Task: estimate the PET-MAD-S 1.6 (machine-learned potential) result for ZnGeCS in Pmm2.
Answer: heat of formation 0.0 eV per atom

Task: estimate the DFT-PBEsol result for Ag₂Sr₂CTe in P6̄m2.
Answer: heat of formation 0.0 eV per atom

Q: What does DFT-PBE give for Mg2CuGe in F-43m?
A: The heat of formation is 0.1 eV per atom.

Task: estimate the PET-OMat-S (machine-learned potential) result for Au₆Na₃K₃As₄ in Cm.
Answer: heat of formation -0.4 eV per atom

Q: What does DFT-PBE give for NiCo₂Mn₃ in P4/mmm?
A: The heat of formation is 0.0 eV per atom.

Q: What does MACE-MPA-0 (machine-learned potential) give for Al₂ZnP₂I₂ in R3m (remark: doubtful: it includes the strain energy of another functional's geometry)?
A: The heat of formation is -0.3 eV per atom.

Task: estimate the DFT-PBEsol result for cubic cesium lead trifluoride in Pm3̄m.
Answer: heat of formation -2.5 eV per atom

Q: What does DFT (r2SCAN) give for Sr3Nb2S7 in C2/m (remark: doubtful: it includes the strain energy of another functional's geometry)?
A: The heat of formation is -1.7 eV per atom.

Task: estimate the WC result for CsCl-type AgLi in Pm3̄m (remark: doubtful: it includes the strain energy of another functional's geometry).
Answer: heat of formation -0.2 eV per atom

Task: estimate the r2SCAN+D3(BJ) result for BiSbTe₃ in R3m (remark: doubtful: it includes the strain energy of another functional's geometry).
Answer: heat of formation -0.2 eV per atom

Task: estimate the DFT-PBEsol result for barium aluminum niobate in P4/mmm.
Answer: heat of formation -3.0 eV per atom

Q: What does DFT (LDA) give for Zr₃CN in R3c?
A: The heat of formation is -1.3 eV per atom.

Task: estimate the DFT (r2SCAN) result for ZrSi₃C₂Ge₂ in Amm2.
Answer: heat of formation 0.2 eV per atom

Task: estimate the DFT-PBEsol result for LaCe₂O₃ in P3̄m1.
Answer: heat of formation -2.9 eV per atom

Q: What does r2SCAN+D4 give for Mg4SSeTe2 in Cm (remark: doubtful: it includes the strain energy of another functional's geometry)?
A: The heat of formation is -1.3 eV per atom.

Task: estimate the DFT (r2SCAN) result for Al₃Ga₃Ni₂Pt₂ in Pm (remark: doubtful: it includes the strain energy of another functional's geometry).
Answer: heat of formation -0.7 eV per atom

Task: estimate the PET-OMAD-S (machine-learned potential) result for AgAuHgSiTe4 in I-4.
Answer: heat of formation 0.0 eV per atom

Task: estimate the DFT (LDA) result for NiCoIrW in Pmmm.
Answer: heat of formation -0.1 eV per atom

Q: What does PBE+U give for FePdNaF₆ in P4₂nm?
A: The heat of formation is -2.3 eV per atom.

Task: estimate the DFT-PBEsol result for MgIn2S4 in Fd-3m.
Answer: heat of formation -0.8 eV per atom

Task: estimate the PET-OMat-S+D3(BJ) (machine-learned potential) result for GeSSe in P1.
Answer: heat of formation -0.3 eV per atom

Q: What does RPBE give for Cu₃Rh in R3̄m (remark: doubtful: it includes the strain energy of another functional's geometry)?
A: The heat of formation is 0.0 eV per atom.

Q: What does DFT-PBEsol give for Zr₃O in R3̄c?
A: The heat of formation is -1.5 eV per atom.

Task: estimate the MACE-MPA-0 (machine-learned potential) result for Co₃Rh₂Ru in P3m1.
Answer: heat of formation 0.1 eV per atom

Task: estimate the DFT-PBE result for HgSnPb₂Te₄ in I4/mmm (remark: doubtful: it includes the strain energy of another functional's geometry).
Answer: heat of formation -0.3 eV per atom

Experimentally, CdI2 (phase not stated) has a formation enthalpy of -48.4 kcal/mol (298 K).
Q: What does PBE+D3 give for 6H-cadmium(II) iodide in P3m1?
A: The heat of formation is -1.0 eV per atom.

Task: estimate the DFT-PBEsol result for HfTaC₂ in P6̄m2.
Answer: heat of formation -0.2 eV per atom

Experimentally, LaH2 (Fm-3m) has a formation enthalpy of -49.6 kcal/mol (from dissociation pressures).
Task: estimate the PBE+D4 result for fluorite-type LaH2 in Fm-3m (started as I4/mmm).
Answer: heat of formation -0.7 eV per atom

Task: estimate the DFT-PBEsol result for Pb₄SSeTe₂ in Pmm2.
Answer: heat of formation -0.4 eV per atom

Experimentally, Ge3N4 (phase not stated) has a formation enthalpy of -63 kJ/mol.
Task: estimate the DFT-PBEsol result for γ-germanium(IV) nitride.
Answer: heat of formation -0.1 eV per atom

Task: estimate the r2SCAN+rVV10 result for PbSb₂S₂Te₂ in R3m (remark: doubtful: it includes the strain energy of another functional's geometry).
Answer: heat of formation -0.1 eV per atom

Q: What does PBE+D3(BJ) give for SnWS₃Se in Pm?
A: The heat of formation is -0.4 eV per atom.